crystal	space group	case	method	remark	formation energy per atom [eV atom⁻¹]
Pb3Cd3SeS2Te3	#8	-	RPBE	-	-0.43
TaW	Cmmm	-	vdW-DF-cx	doubtful: it includes the strain energy of another functional's geometry	-0.06
Tl2CdSnTe4	I-42m	-	GGA-PBE	-	-0.31
rhombohedral SbI3	-	free-standing 2D crystal, 1L	SevenNet-0+D3(BJ) (machine-learned potential)	-	-0.63
YTaBr7Cl	P1	-	DFT-LDA	doubtful: it includes the strain energy of another functional's geometry	-1.68
MoW2S3Se3	-	free-standing 2D crystal	GGA-PBEsol	-	-0.78
W2MoS9	#65	-	GGA-PBEsol	-	-0.06
orthorhombic SiP	-	free-standing 2D crystal, 1L	PBEsol+D3	doubtful: it includes the strain energy of another functional's geometry	-0.08
SrZnAlSi2	P3m1	-	SevenNet-l3i5 (machine-learned potential)	-	-0.24
Sn2SeSTe2	-	free-standing 2D crystal	PBE+D3(BJ)	-	-0.11
Ga7AsSb6	R3m	-	MACE-MPA-0 (machine-learned potential)	-	-0.17
SnHfGe2O8	#3	-	r²SCAN	-	-2.30